Computed values

DFT-r2SCAN run on LaSiF7 in P21/c finished: RMS atomic displacement (F, a axis, 298 K) = 0.122 Å, r.m.s. amplitude of vibration of fluorine parallel to the b axis at 298 K = 0.132 Å, rms vibrational amplitude of fluorine in the c direction at 298 K = 0.117 Å
DFT-r2SCAN run on Al2Ga2GeO8 in C2/m finished: RMS atomic displacement (Ga, a axis, 298 K) = 0.060 Å, r.m.s. amplitude of vibration of gallium parallel to the b axis at 298 K = 0.056 Å, rms vibrational amplitude of gallium in the c direction at 298 K = 0.059 Å, RMS atomic displacement (Al, a axis, 298 K) = 0.060 Å, r.m.s. amplitude of vibration of aluminum parallel to the b axis at 298 K = 0.055 Å, rms vibrational amplitude of aluminum in the c direction at 298 K = 0.060 Å
DFT-r2SCAN run on CaGe2Ni in Cmcm finished: RMS atomic displacement (Ca, a axis, 298 K) = 0.091 Å, r.m.s. amplitude of vibration of calcium parallel to the b axis at 298 K = 0.097 Å, rms vibrational amplitude of calcium in the c direction at 298 K = 0.091 Å, RMS atomic displacement (Ni, a axis, 298 K) = 0.091 Å, r.m.s. amplitude of vibration of nickel parallel to the b axis at 298 K = 0.086 Å, rms vibrational amplitude of nickel in the c direction at 298 K = 0.086 Å
r2SCAN+rVV10 run on Sn3F8 (tritin octafluoride) in P21/c finished: RMS atomic displacement (Sn, a axis, 298 K) = 0.115 Å, r.m.s. amplitude of vibration of tin parallel to the b axis at 298 K = 0.113 Å, rms vibrational amplitude of tin in the c direction at 298 K = 0.106 Å, RMS atomic displacement (F, a axis, 298 K) = 0.145 Å, r.m.s. amplitude of vibration of fluorine parallel to the b axis at 298 K = 0.136 Å, rms vibrational amplitude of fluorine in the c direction at 298 K = 0.132 Å
r2SCAN+rVV10 run on Ag2MgSe4Si in I-42m finished: rms vibrational amplitude of selenium in the c direction at 298 K = 0.134 Å, 298 K rms displacement ⟨u_⊥c²⟩^(1/2) of selenium atoms = 0.145 Å
DFT-r2SCAN run on clinopyroxene magnesium metagermanate in C2/c finished: RMS atomic displacement (O, a axis, 298 K) = 0.076 Å, r.m.s. amplitude of vibration of oxygen parallel to the b axis at 298 K = 0.076 Å, rms vibrational amplitude of oxygen in the c direction at 298 K = 0.073 Å
DFT-r2SCAN run on Zr5Sn3P in P63/mcm finished: rms vibrational amplitude of zirconium in the c direction at 298 K = 0.072 Å, 298 K rms displacement ⟨u_⊥c²⟩^(1/2) of zirconium atoms = 0.068 Å, rms vibrational amplitude of tin in the c direction at 298 K = 0.081 Å, 298 K rms displacement ⟨u_⊥c²⟩^(1/2) of tin atoms = 0.066 Å, rms vibrational amplitude of phosphorus in the c direction at 298 K = 0.072 Å, 298 K rms displacement ⟨u_⊥c²⟩^(1/2) of phosphorus atoms = 0.074 Å
r2SCAN+rVV10 run on CrPS4 in P-1 finished: RMS atomic displacement (Cr, a axis, 298 K) = 0.090 Å, r.m.s. amplitude of vibration of chromium parallel to the b axis at 298 K = 0.127 Å, rms vibrational amplitude of chromium in the c direction at 298 K = 0.123 Å, RMS atomic displacement (P, a axis, 298 K) = 0.094 Å, r.m.s. amplitude of vibration of phosphorus parallel to the b axis at 298 K = 0.126 Å, rms vibrational amplitude of phosphorus in the c direction at 298 K = 0.124 Å
DFT-r2SCAN run on MgZrPt2Sb2 in I-42d finished: rms vibrational amplitude of antimony in the c direction at 298 K = 0.069 Å, 298 K rms displacement ⟨u_⊥c²⟩^(1/2) of antimony atoms = 0.069 Å
r2SCAN+rVV10 run on Br4Na2Zn in Pnma finished: RMS atomic displacement (Br, a axis, 298 K) = 0.177 Å, r.m.s. amplitude of vibration of bromine parallel to the b axis at 298 K = 0.178 Å, rms vibrational amplitude of bromine in the c direction at 298 K = 0.158 Å
DFT-r2SCAN run on Bi2CrO6 in Aea2 finished: RMS atomic displacement (O, a axis, 298 K) = 0.137 Å, r.m.s. amplitude of vibration of oxygen parallel to the b axis at 298 K = 0.121 Å, rms vibrational amplitude of oxygen in the c direction at 298 K = 0.129 Å
DFT-r2SCAN run on NaBa3TaO6 in R-3c finished: rms vibrational amplitude of sodium in the c direction at 298 K = 0.086 Å, 298 K rms displacement ⟨u_⊥c²⟩^(1/2) of sodium atoms = 0.118 Å, rms vibrational amplitude of barium in the c direction at 298 K = 0.084 Å, 298 K rms displacement ⟨u_⊥c²⟩^(1/2) of barium atoms = 0.085 Å, rms vibrational amplitude of tantalum in the c direction at 298 K = 0.065 Å, 298 K rms displacement ⟨u_⊥c²⟩^(1/2) of tantalum atoms = 0.065 Å